First-principles data

When Pb3La [Pm-3m, #221] (same cell size and shape as LaSn3) is calculated with PBE (remark: doubtful), the density of electronic states g(E) within roughly 0.2 eV on either side of the Fermi level is 0.600 states/eV per atom and the mean Fermi speed is 5.500 10⁵ m/s.

When HgZnTl2Br6 [P4/mmm, #123] (at 4.5 GPa) is calculated with PBE, the density of electronic states g(E) within roughly 0.2 eV on either side of the Fermi level is 0.043 states/eV per atom.

When VH (vanadium monohydride) [Fm-3m, #225] (same cell size and shape as CoH) is calculated with PBEsol, the density of electronic states g(E) within roughly 0.2 eV on either side of the Fermi level is 0.665 states/eV per atom and the mean Fermi speed is 3.793 10⁵ m/s.

We ran PBE on Nb2C (diniobium carbide) [P-3m1, #164] ((0001) biaxial strain, ε = +2.4%) and found that its density of electronic states g(E) within roughly 0.2 eV on either side of the Fermi level is 0.518 states/eV per atom, its ΔE vs. the undeformed cell is 22.58 meV per atom and its average in-plane stress (σxx + σyy)/2 (tensile > 0) is 10.32 GPa.